First-principles data

crystal  space group  system  functional  remark  result
a-In–Ga–Zn–O with cation ratio In:Ga:Zn = 3:1:2  -  O atom (bonded to 1 In, 1 Ga and 1 Zn; to 1 In, 1 Ga and 2 Zn without the defect; 2.85 Å from the defect) at an O vacancy holding one H (charge -1; as H on metal; the missing O was bonded to 1 In and 2 Zn; nearest metals Zn at 1.8 Å, Zn at 2.0 Å, In at 2.1 Å, In at 3.3 Å and Ga at 3.4 Å)  HSE06 on r²SCAN geometries  such values missed their lab check; a learned potential made the glass; it may ionize in a larger cell; metals trap two of the electrons, and in HSE06 such forms are almost never as stable as charge +1  quadrupole coupling C_Q of ¹⁷O 4.46 MHz
the reaction CH2C* → CHC* + H* on Mo/Si-terminated tetragonal MoSi2(110)  -  -  rev-vdW-DF2  not checked against measurements  reaction energy (each species adsorbed separately) 0.93 eV
gas-phase dissociation LaH(OiPr)2⁺ (rearranged) → LaH(OiPr)⁺ + OiPr  -  -  ωB97M-V//ωB97X-D3(BJ)  not checked against measurements  dissociation energy at 0 K 3.15 eV
hydroxylated wurtzite ZnO(0001) with 5.6 bridging OH per nm²  -  etch step *Zn + *OH + HF(g) + HF(g) → *Zn-F + HF(g) + H2O(g) (HF turning OH into H2O, with a second HF as the proton's relay), cell area 1.08 nm²  rev-vdW-DF2//r²SCAN+rVV10  not checked against measurements; a higher saddle may lie on the way; the polar slab has an unscreened field; the product is barely a minimum; the saddle covers only a later part of the step; the saddle covers only part of the step  reverse barrier (from the adsorbed products) 0.02 eV
3C-SiC  F-43m  Cl on C's site, charge +2, 1 unpaired electron, no free-carrier scattering, 1e20 defects/cm³  r²SCAN + T-matrix and Boltzmann transport  this method missed its lab check on dopants that give free carriers; leaves out scattering by the defect's spin or reorientation; may not be converged in the phonon mesh  lattice thermal conductivity at 300 K (with only the defect's mass change) 368 W/(m K)
pristine Rh(111)  -  band of the Hf-Cl stretch of Cl bonded to Hf (one mode per cell) at the reacting site after the step HfCl4 → HfCl3* + Cl*, 1.0 nm² surface cell  PBEsol  such values missed their lab check in r2SCAN+rVV10; the product may have lower forms  harmonic wavenumber 367 cm-1
wurtzite GaN  -  $\mathrm{Fe_{Ga}}$–$\mathrm{Sn_{Ga}}$ complex, charge 0, spin 2, about Cs symmetry, nucleus: Ga with 4 N at 1.91 to 1.98 Å, 3.27 Å from the atom with the most spin, mean of 2 alike  HSE06  the isotropic part lacks core polarization  principal ⁶⁹Ga hyperfine value (smallest in size) 6.28 MHz; principal ⁶⁹Ga hyperfine value (middle in size) 7.13 MHz; principal ⁶⁹Ga hyperfine value (largest in size) 8.56 MHz
amorphous Ga-Zn-O with Ga:Zn = 1:1  -  Zn atom (bonded to 4 O; 3.03 Å from the defect) at an O vacancy with one H 2.2 Å away (charge -1; as H on metal; the missing O was bonded to 1 Ga and 3 Zn; the metals nearest to the vacant site are Ga at 1.5 Å, Zn at 1.7 Å, Zn at 1.8 Å, Zn at 2.0 Å and Ga at 3.3 Å)  r2SCAN  not checked against measurements; a learned potential made the glass; metals trap two of the electrons; without the cell's charged background, about 0.2 eV higher per unit of positive charge; with the core hole its sign may differ  initial-state Zn 1s binding-energy shift (relative to its element's mean in the defect-free film) -0.27 eV; initial-state Zn 1s binding-energy shift (relative to the same atom without the defect) -0.09 eV
β-Si$_3$N$_4$(0001) with respective NH$_2$ and NH surface densities of 6.0 and 6.0 nm⁻²  -  reaction N-Zr(NH2)2(NMe2)* + NH3 → N-Zr(NH2)3* + HNMe2 (co-reactant's ligand exchange; following N-H* + Zr(NMe2)4 → N-Zr(NMe2)3* + HNMe2 and then N-Zr(NMe2)3* + NH3 → N-Zr(NH2)(NMe2)2* + HNMe2 and then N-Zr(NH2)(NMe2)2* + NH3 → N-Zr(NH2)2(NMe2)* + HNMe2; the grafted Zr is bonded to one N, one NH and one NH2 of the surface), cell area 1.50 nm²  r²SCAN+rVV10  -  H-N distance at the transition state (a bond that the reaction forms) 1.31 Å; Zr-N distance at the transition state (a bond that the reaction forms) 2.41 Å; N-H distance at the transition state (a bond that the reaction breaks) 1.28 Å; Zr-N distance at the transition state (a bond that the reaction breaks) 2.31 Å; lower bound on the transition state's imaginary frequency 1068 cm-1
a free-standing (111) film of 5 cation layers cut from non-polar orthorhombic (Pbcn) HfO2  -  indexed on a 4.9 × 5.7 × 5.2 Å cell, at -3% biaxial strain, bare  r²SCAN+rVV10  not checked against measurements; it may have no barrier to the lower form; only metastable  mean cation Bader charge in cation layer 1 (counted from the face with the higher vacuum level) 2.61 e; mean cation Bader charge in cation layer 2 (counted from the face with the higher vacuum level) 2.66 e; mean cation Bader charge in cation layer 3 (counted from the face with the higher vacuum level) 2.66 e; mean cation Bader charge in cation layer 4 (counted from the face with the higher vacuum level) 2.66 e; mean cation Bader charge in cation layer 5 (counted from the face with the higher vacuum level) 2.62 e
SiHF$_3$* → SiHF$_2$* + F* on Si-terminated HfSi(210) (b < c < a)  -  -  harmonic transition-state theory on optB88-vdW//rev-vdW-DF2  the same calculation in rev-vdW-DF2 missed its lab check on barriers  log10 of the forward rate constant in s⁻¹ (200 °C) 10.8; log10 of the forward rate constant in s⁻¹ (300 °C) 11.1; log10 of the forward rate constant in s⁻¹ (400 °C) 11.4; log10 of the backward rate constant in s⁻¹ (300 °C, per site at unit coverages) 8.2; log10 of the reaction probability per collision from the gas (300 °C) 0.0
H-passivated InN(0001) (2×2) surface with N adatoms  -  reaction AlCl3(g) + H* → AlCl2* + HCl(g) (exchange with a surface group; the molecule's Cl atom bonds to the surface group's H atom, and the rest of the molecule stays on the surface) at a surface N adatom, 1.30 nm² supercell  r²SCAN+rVV10  the saddle may be that of another motion  Bader charge of the reacting N atom at the transition state -1.85 e; Bader charge of the reacting H atom at the transition state 0.34 e; Bader charge of the reacting Al atom at the transition state 2.45 e; Bader charge of the reacting Cl atom at the transition state -0.35 e
F_O defect in a-In-Ga-Zn-O with a cation ratio of In:Ga:Zn = 4:1:1  -  -  DD-PBE0  a learned potential made the glass; not checked against measurements; a lower hop is often missed; one hop doesn't show how mobile it is  standard deviation over sites of the lowest single-hop barrier (charge +1, F moves to another place) 0.56 eV
the product complex of the gas-phase ligand exchange Ti(CH3CH(CH3)O)4 + SiH2Cl2 → Ti(CH3CH(CH3)O)3Cl + SiH2ClOCH(CH3)2  -  singlet  PBE0-D3(BJ)//ωB97X-D3(BJ)  not checked against measurements  enthalpy at 298 K relative to the separated reactants -85.1 kJ/mol
C$_2$H$_5$ adsorbed on the (0001) surface of ruthenium precovered with 0.6 p-cymene per nm²  -  1.59 nm² cell, cymene: p-cymene  RPBE//rev-vdW-DF2  the same calculation in rev-vdW-DF2 missed its lab check on clean surfaces; the clean surface's cell may differ in width  change in adsorption energy from the clean surface (positive if weaker) 0.11 eV
a-In–Ga–Zn–O with cation ratio In:Ga:Zn = 1:2:1  -  O atom (bonded to 1 In and 2 Ga; 2.89 Å from the defect) at an O vacancy holding one H (charge +1; as H on metal; the missing O was bonded to 1 In, 1 Ga and 1 Zn; nearest metals Ga at 1.8 Å, Zn at 2.3 Å, In at 2.6 Å, Ga at 3.2 Å and Zn at 3.3 Å)  HSE06 on r²SCAN geometries  such values missed their lab check; a learned potential made the glass  quadrupole coupling C_Q of ¹⁷O 6.37 MHz